Task: estimate the r2SCAN+rVV10//rev-vdW-DF2 result for the reaction cyclo[C(CH2CH3)CH(O)CHCHCHCH]* → PhEt* + O* on Ru(10-15) (PhEt: ethylbenzene) (remark: not checked against measurements).
Answer: ΔE of reaction with adsorbates at infinite separation -1.53 eV

Task: estimate the RPBE//rev-vdW-DF2 result for the reaction Mo((CH3)3CN)2Cl2* + Al* → Mo((CH3)3CN)2Cl* + AlCl* on Mo(110) (remark: this method puts whole depositions too far uphill).
Answer: ΔE of reaction with adsorbates at infinite separation -0.18 eV